monoclinic Fe13Ge2 (C2/m, No. 12) | DFT-r2SCAN | crystallographic density Dx 8.10 g/cc | energy above the lowest-energy combination of other phases 4 meV atom⁻¹ | atomization energy per atom 4.61 eV/atom | DOS at EF 0.51 per eV per atom
tetragonal K2Ga3 (I4/mmm, No. 139) | r2SCAN+rVV10 | crystallographic density Dx 3.57 g/cc | energy above the lowest-energy combination of other phases -27 meV atom⁻¹ | atomization energy per atom 2.42 eV/atom